## orthorhombic perovskite magnesium metagermanate, +1% isotropic strain within the (001) plane
PBEsol results
lattice constant a: 5.195 Å
lattice constant b: 7.323 Å
lattice constant c: 4.930 Å
density: 5.133 g/cm³
mean distance to the nearest neighbour: 1.935 Å
shortest distance from Mg to its first shell of neighbours: 2.036 Å
observed: unstrained MgGeO3 (ilmenite, R-3): density 4.97 g/cm³

## AlCu [R-3m, no. 166], +1% axial strain in the [0001] direction
PBE results
lattice constant a: 2.774 Å
lattice constant c: 12.50 Å
density: 5.413 g/cm³
mean distance to the nearest neighbour: 2.628 Å
shortest distance from Al to its first shell of neighbours: 2.628 Å
longest distance from Al to its first shell of neighbours: 2.774 Å
observed: unstrained AlCu (η, C2/m): density 5.31 g/cm³

## CaCu5-type LaCo₅ [P6/mmm, no. 191], -0.75% isotropic strain within the (0001) plane
PBE results
lattice constant a: 4.998 Å
lattice constant c: 3.986 Å
density: 8.348 g/cm³
mean distance to the nearest neighbour: 2.531 Å
shortest distance from Co to its first shell of neighbours: 2.461 Å
longest distance from Co to its first shell of neighbours: 2.499 Å
observed: unstrained LaCo5 (CaCu5 type, P6/mmm): a = 5.105, c = 3.996 Å, density 7.983 g/cm³ (X-ray density)

## MgSO [R3m, no. 160]
PBEsol results
lattice constant a: 3.556 Å
lattice constant c: 11.88 Å
density: 2.771 g/cm³
mean distance to the nearest neighbour: 1.883 Å
shortest distance from O to its first shell of neighbours: 1.719 Å
longest distance from O to its first shell of neighbours: 1.719 Å

## ordered Mg₀.₂₅Cd₀.₅Zn₀.₂₅O [Pm, no. 6], +3% axial strain in the [001] direction
PBEsol results
lattice constant a: 5.098 Å
lattice constant b: 3.405 Å
lattice constant c: 6.314 Å
density: 5.735 g/cm³
mean distance to the nearest neighbour: 2.031 Å
shortest distance from Mg to its first shell of neighbours: 1.973 Å

## hcp nickel, -1.5% isotropic strain within the (0001) plane
PBEsol results
lattice constant a: 2.410 Å
lattice constant c: 4.057 Å
density: 9.552 g/cm³
mean distance to the nearest neighbour: 2.410 Å
shortest distance from Ni to its first shell of neighbours: 2.410 Å
longest distance from Ni to its first shell of neighbours: 2.460 Å
observed: unstrained Ni (Fm-3m): density 8.9 g/cm³ (fibre); unstrained Ni (hexagonal, P63/mmc): a = 2.5, c = 4.09 Å (condensed from nickel vapour)

## ordered GeS₀.₂₅Se₀.₆₂₅Te₀.₁₂₅ [Pm, no. 6]
rev-vdW-DF2 results
lattice constant a: 8.758 Å
lattice constant b: 3.892 Å
lattice constant c: 11.07 Å
density: 5.138 g/cm³
mean distance to the nearest neighbour: 2.551 Å
β of the conventional cell: 90.40 °

## ordered PtSSe₀.₅Te₀.₅ [Cm, no. 8]
LDA results
lattice constant a: 11.45 Å
lattice constant b: 3.723 Å
lattice constant c: 6.451 Å
density: 9.577 g/cm³
mean distance to the nearest neighbour: 2.450 Å
β of the conventional cell: 123.6 °

## CoInO₃ [R32, no. 155], at 4 gigapascals
PBEsol results
lattice constant a: 5.175 Å
lattice constant c: 13.27 Å
density: 7.178 g/cm³
mean distance to the nearest neighbour: 1.950 Å
mean distance from the Co site to its 6 nearest neighbours: 1.924 Å

## NbMoTiVSi₄ [Pmm2, no. 25], +2.4% isotropic strain within the (010) plane
PBEsol results
lattice constant a: 3.159 Å
lattice constant b: 7.674 Å
lattice constant c: 4.868 Å
density: 5.628 g/cm³
mean distance to the nearest neighbour: 2.548 Å
shortest distance from Si to its first shell of neighbours: 2.504 Å

## Hf4CN2 [Cmme], at 5 GPa
r²SCAN results
lattice constant a: 6.379 Å
lattice constant b: 9.078 Å
lattice constant c: 6.378 Å
density: 13.56 g/cm³
mean distance to the nearest neighbour: 2.222 Å
shortest distance from Hf to its first shell of neighbours: 2.176 Å

## AuBiSeTe [P3m1, no. 156], at 2 gigapascals
PBE results
lattice constant a: 4.368 Å
lattice constant c: 7.507 Å
density: 8.200 g/cm³
mean distance to the nearest neighbour: 2.770 Å

## Zr₉Co₂P₄ [P4/mbm, no. 127]
PBE results
lattice constant a: 12.07 Å
lattice constant c: 3.662 Å

## ordered InSbS₁.₅Se₁.₅ [R3m, no. 160], at 1 gigapascals
PBE+D3(BJ) results
lattice constant a: 3.926 Å
lattice constant c: 53.36 Å
density: 5.638 g/cm³
mean distance to the nearest neighbour: 2.683 Å
mean distance from the In site to its 6 nearest neighbours: 2.750 Å

## Hf3ZrCN3 [Pmm2]
PBEsol results
lattice constant a: 3.210 Å
lattice constant b: 4.526 Å
lattice constant c: 6.429 Å
density: 12.10 g/cm³
mean distance to the nearest neighbour: 2.252 Å
shortest distance from Zr to its first shell of neighbours: 2.263 Å

## In2Al3P3As2 [R3m], +0.8% biaxial strain in the (0001) plane
PBEsol results
lattice constant a: 4.077 Å
lattice constant c: 49.21 Å
density: 3.891 g/cm³
mean distance to the nearest neighbour: 2.417 Å
shortest distance from As to its first shell of neighbours: 2.479 Å
longest distance from As to its first shell of neighbours: 2.631 Å